amorphous SiO₂ surface with 4.1 OH groups per nm², gain peak (mostly the O-H stretch of hydrogen-bonded OH bonded to Si) in the infrared difference spectrum (after less before, reacting groups only, field normal to the surface, 20 cm-1 line width) of the step O-H* + O-Ru(C5H5)* → (O)2Ru* + CpH (earlier: RuCp2 binds at O-H and loses Cp as CpH), 1.5 nm² cell / r2SCAN+rVV10 (remark: such values missed their lab check in r2SCAN+rVV10; one small patch, and a learned potential made the glass; the product may have lower forms) / harmonic wavenumber: 3696 cm-1